First-principles data

Ta5Mo4Co intermetallic (P4/mmm), (110)-oriented surface, film thickness 6.8 Å by r²SCAN => net moment 0.15 μB per atom
YMnAu4 intermetallic, (110)-oriented slab, with a thickness of about 8 Å by PBEsol => net moment 0.70 μB per atom